Simulation summary

formula	symmetry	method	average distance between Sb and its 6 nearest neighbours [Å]
La4BiSbAsTe	P-1	r2SCAN	3.239